Simulation summary

We ran r2SCAN on Co3NiSi8 (Pm-3m, #221) (-1% uniaxial strain along [110]) and found that its ρ is 5.085 g/cm3, its mean nearest-neighbour distance is 2.296 Å, its minimum distance from Co to its nearest neighbors is 2.293 Å, its distance from Co to its farthest first-shell neighbor is 2.300 Å and its ⟨ε_⊥⟩ is 0.345 %.

We ran HSE06@PBE on BeSiCO (Pmm2, #25) and found that its calculated band gap is 1.70 eV.